Computed values

Formula  Space group  Functional  Bulk elastic modulus [GPa]
Y2Pd9Te  P4/mmm  r2SCAN  140
cubic Rh2MgSe4  Fd-3m, cubic  r2SCAN  88
BaSn5Te6  C2/m  r2SCAN+rVV10  41
MgIn2Te4  I-42m  r2SCAN+rVV10  29